| Compound | Case | Theory | Remark | Result |
|---|---|---|---|---|
| thermal atomic layer deposition of IrSi from (cyclopentadienyl)bis(ethylene)iridium and then SiH3Cl on the silicon-terminated IrSi(011) surface (lattice parameters b < a < c) | doses: 10 Pa for 2 s then 100 Pa for 10 s, with 5 s purges | a mean-field microkinetic model on r2SCAN+rVV10//rev-vdW-DF2 (worse than guessing on published processes) | this model missed its lab check; growth from the precursor alone may be false; the model has no sink for the precursor's carbon, so any that stays limits growth; some by-products' volatility is assumed; no growth of IrSi, with solid SiC favoured; that may be false, as this functional puts deposition too far uphill; not yet steady | net GPC (Ir, 100 °C) 0.00 atoms/nm²; net GPC (Si, 100 °C) 0.00 atoms/nm²; net GPC (Ir, 200 °C) 0.00 atoms/nm²; net GPC (Si, 200 °C) 0.00 atoms/nm² |
| thermal ALD of Ir on Ir(111) from IrH(PF3)4, then HCOOH | doses: 10 Pa for 2 s then 100 Pa for 10 s, with 5 s purges | a mean-field microkinetic model on RPBE//rev-vdW-DF2 (worse than guessing on published processes) | this model missed its lab check; no growth of Ir; that may be false, as this functional puts deposition too far uphill | net GPC (Ir, 100 °C) 0.00 atoms/nm²; net GPC (Ir, 200 °C) 0.00 atoms/nm²; net GPC (Ir, 300 °C) 0.00 atoms/nm²; net GPC (Ir, 400 °C) 0.00 atoms/nm² |